Computed values

When ferroelectric KDP (KH₂PO₄) is calculated with DFT-r2SCAN, the r.m.s. amplitude of vibration of phosphorus parallel to the a axis at 298 K is 0.107 Å, the root-mean-square displacement of phosphorus atoms along b at 298 K is 0.110 Å, the root-mean-square displacement of phosphorus along the c axis at 298 K is 0.110 Å, the r.m.s. amplitude of vibration of oxygen parallel to the a axis at 298 K is 0.126 Å, the root-mean-square displacement of oxygen atoms along b at 298 K is 0.128 Å and the root-mean-square displacement of oxygen along the c axis at 298 K is 0.138 Å.